First-principles data

Calculations on intact adsorbed trimethyl(pyrrolidino)silane on hydroxylated α-cristobalite SiO2(101) (single silanols, 4.9 OH/nm²) (adsorption density 0.61 nm⁻²) with r2SCAN on r2SCAN+rVV10 geometries yield a shift of the vacuum level by the adsorbate (relative to the adsorbate-free surface) of -0.57 eV.